First-principles data

Q: What does hybrid DFT (HSE06) give for RuO2 (P42/mnm) (-1.5% biaxial strain in the (001) plane)?
A: The lowest zone-centre optic mode frequency (negative when imaginary) is 196.5 1/cm.

Q: What does hybrid DFT (HSE06) give for β-WB (-1.2% uniaxial strain along [010])?
A: The lowest zone-centre optic mode frequency (negative when imaginary) is 166.9 1/cm.

Task: estimate the PET-OMat-S (machine-learned potential) result for Cs2TeCl2Br4 (I4/mmm) (on the lattice of Rb2TeCl2Br4).
Answer: lowest zone-centre optic mode frequency (negative when imaginary) 19.72 1/cm

Task: estimate the BEEF-vdW result for iron boride (FeB) (Cmcm) (+6.75% shear strain between [100] and [001]).
Answer: lowest zone-centre optic mode frequency (negative when imaginary) 218.8 1/cm

Task: estimate the PET-MAD-S 1.6 (machine-learned potential) result for titanium rhenium tin sulfide (TiReSn2S8) (C2/m) (on the lattice of ZrReSn2S8).
Answer: lowest zone-centre optic mode frequency (negative when imaginary) -160.0 1/cm

Q: What does PET-OMat-S (machine-learned potential) give for ScPtPd2 (P4/mmm)?
A: The lowest zone-centre optic mode frequency (negative when imaginary) is 119.5 1/cm.

Q: What does DFT-PBEsol give for ScLaYAg intermetallic (P4mm)?
A: The lowest zone-centre optic mode frequency (negative when imaginary) is 79.75 1/cm.

Q: What does HSE12s give for silver bismuth fluoride (AgBiF4) (I4_1/amd)?
A: The lowest zone-centre optic mode frequency (negative when imaginary) is -67.57 1/cm.